ordered CaI1.25Cl0.75 (Cm, monoclinic) by r2SCAN+rVV10 => E_form -2.35 eV per atom
MgHgZn2Se4 (R3m, rhombohedral) by DFT (LDA) => calculated direct gap E_g,dir 0.262 eV
YPdGa2 (R-3m, rhombohedral) by WC => E_form -0.75 eV per atom
BaGa2Te4 (P4/nbm, tetragonal) by DFT-PBEsol => atomic volume 33.6 A^3/atom
Nb4B2SnO (P-6m2, hexagonal) by MACE-MPA-0 (machine-learned potential) => E_form -0.72 eV per atom
LuCo2Ge2 (I4/mmm, tetragonal), [001] axis strained by +3%, remaining dimensions unchanged by MACE-MPA-0 (machine-learned potential) (remark: without LO-TO splitting) => highest Γ-point phonon frequency 249 cm-1
tiemannite (HgSe), -2% isotropic strain within the (110) plane by DFT-HSE06 => average in-plane stress (σ_xx + σ_yy)/2 (tensile > 0) -1.553 GPa
Mg2CoO3 (P-3m1, trigonal) by DFT-PBEsol => N(E) within ~0.4 eV of E_F 0.381 states/eV per atom, spin polarization near the Fermi level -99.66 %, Γ-point frequency of the computational cell's topmost phonon branch 620.7 cm-1, max. atomic spin moment m_s 2.557 μB
ordered Mg0.5Zn0.5S (P3m1, trigonal), uniaxial strain ε = +2% along [1-100] by vdW-DF-cx => energy relative to the unstrained structure 1.653 meV atom⁻¹, stress along the uniaxial loading direction (positive for tension) 1.309 GPa
Mg2CuGaSe4 (I-42m, tetragonal) by DFT-PBEsol => average electron effective mass 0.12 m0
Zr2CN4 (P-3m1, trigonal) by DFT-PBEsol => bulk modulus 170 GPa
FeNbF6 (Fm-3m, cubic), +0.5% isotropic strain within the (001) plane by MVS => total magnetic moment per atom 0.38 μ_B/atom
Sc2ZrN3 (Immm), -1.5% uniaxial strain along [010], other dimensions held by DFT-r2SCAN (remark: without LO-TO splitting) => highest Γ-point phonon frequency 557 cm-1
Zr2MoCN (C2) by DFT-PBEsol => intrinsic resistivity at 300 K 72.6 uOhm cm
Pb2Hg2Zn3Te7 (R3m, rhombohedral), with the lattice vectors of Cd2Hg2Zn3Te7 by DFT-r2SCAN => calculated bandgap energy 0.58 eV
ordered Ta0.5Nb2.5Fe (I4/mmm, tetragonal) by DFT-HSE06 => min. optical phonon freq. at Γ (imag. as negative) 99.91 cm-1
K2CdCl2Br2 (I4/mmm) by PBE0 (remark: without LO-TO splitting) => highest Γ-point phonon frequency 237 cm-1
Co2HfSi2 (I4/mmm, tetragonal), strained +1.2% in shear between [100] and [001] by HISS => N(E) within ~0.2 eV of E_F 0.258 states/eV per atom, energy relative to the unstrained structure 0.858 meV atom⁻¹, shearing stress 1.796 GPa
CaMnBrCl5 (P1, triclinic) by PBEsol+DMFT => calculated bandgap energy 1.58 eV
CdHg4SSe4 (Imm2) by Stillinger-Weber (force field) => shear modulus (VRH average) 22.01 GPa, aggregate Young's modulus Y (VRH) 58.25 GPa, Voigt-Reuss-Hill Poisson ratio ν_VRH 0.323, speed of sound (longitudinal, polycrystalline) 3.319 km/s, v_t (polycrystal) 1.696 km/s, Debye temperature from elastic constants 187.7 K
Sc2GeS (R-3m) by DFT-r2SCAN => ab-plane electron-phonon resistivity at 300 K 24.44 uOhm cm, phonon-limited electrical resistivity ρ_c at 300 K 29.72 uOhm cm, electron-phonon coupling strength λ 0.173, electronic mean free path ℓ at 300 K 14.01 nm
FeTaF6 (Fm-3m, cubic) by DFT-PBEsol (remark: without LO-TO splitting) => highest Γ-point phonon frequency 581 cm-1
TaVGa2 (Amm2, orthorhombic), -0.8% isotropic strain within the (001) plane by PBEsol+DMFT => highest long-lived on-site d-electron moment in the paramagnetic (PM) phase 0.204 μB, maximum equal-time d-shell moment 1.872 μB, mass enhancement factor 1.223
Mg2Sc2Au3Zn (P-4m2) by r2SCAN+SOC => atomic volume 18.0 A^3/atom